First-principles data

r2SCAN+SOC gives the (100) Ruddlesden–Popper NaPrTiO$_4$ surface (3.7 Å thick film) a maximum local spin moment of 1.808 Bohr magnetons and a maximum absolute site-resolved orbital moment m$_{orb}$ of 0.360 Bohr magnetons.
HSEsol gives Zr substituting for Ti in TiMoGe4 in C2/m (1 in 6) a DOS within ~0.4 eV of E$_F$ of 0.272 states/eV per atom.
r2SCAN meta-GGA gives the (110) IrRhIn$_2$ surface in Fm-3m (11.3 Å thick film) a surface energy γ of 1.18 J/m2.
HSE06 hybrid DFT gives the (11-20) Cs$_3$F$_2$Cl surface in P-3m1 (11.0 Å thick film) an electron affinity of 0.83 eV.
HSE06 hybrid DFT predicts that the neutral point defect $\mathrm{Vac_{Al}}$ (site 5 of 6) in Ir$_3$RhAl$_6$ in P3m1 (30-atom supercell, referenced to the pure elements) (remark: doubtful: it includes the strain energy of another functional's geometry) has a formation energy E$_f$ of 3.61 eV.
TASK predicts that Ni$_3$Sb in I4/mmm has a DOS within ~0.4 eV of E$_F$ of 0.698 states/eV per atom.
HSE06 hybrid DFT gives the (100) TiV$_5$ surface in Cmmm (4.3 Å thick film) an electron work function of 4.44 eV.
DFT-LDA predicts that the (010) CoNiCu$_4$ surface in Cm (3.7 Å thick film) has a DOS within ~0.2 eV of E$_F$ of 1.024 states/eV per atom and a maximum local spin moment of 1.825 Bohr magnetons.
DFT (PBEsol) predicts that the (100) PuMn$_2$Si$_2$ surface in I4/mmm (7.6 Å thick film) has a total magnetic moment per atom of 1.84 Bohr magnetons per atom.
SevenNet-l3i5+D3(BJ) (machine-learned potential) predicts that K$_3$NaNb$_4$O$_{12}$ in Im-3m has a cell volume per atom of 13.0 A^3/atom.
MACE-MPA-0 (machine-learned potential) gives FeCo$_3$Ni$_3$ in P6$_3$/m a formation energy per atom of -0.02 eV per atom.
HSE06+D3 gives a free-standing 2D crystal of discandium trisulfide in P-3m1 (2 layers thick) a calculated direct band gap of 3.396 eV and a m$_h$* (harmonic average over directions) of 1.051 m_0. When bulk Sc2S3 (Fddd) is measured, the band gap is 2.8 eV.
mBEEF gives Ti$_3$NbSi$_2$ in Fmm2 a formation energy per atom of -0.65 eV per atom.
r2SCAN+SOC predicts that HfZr$_4$C$_4$N in I4/mmm (remark: doubtful: it includes the strain energy of another functional's geometry) has a formation energy per atom of -1.28 eV per atom.
PET-MAD-S 1.6 (machine-learned potential) predicts that the neutral point defect $\mathrm{Vac_{S}}$ (6-fold site) in Pb$_4$S$_3$Te in Cm (32-atom supercell, referenced to the pure elements) (remark: doubtful: it includes the strain energy of another functional's geometry) has a formation energy E$_f$ of 2.73 eV.
DFT (PBEsol) gives the neutral point defect $\mathrm{Vac_{Fe}}$ (next to 4 Fe and 4 Ni) in Fe$_9$PtNi$_2$ in P4/mmm (24-atom host supercell) a DOS within ~0.4 eV of E$_F$ of 1.015 states/eV per atom, a DOS spin polarization near E$_F$ of -39.62 %, a total magnetization of the cell of 47.86 Bohr magnetons and a maximum local spin moment of 2.729 Bohr magnetons.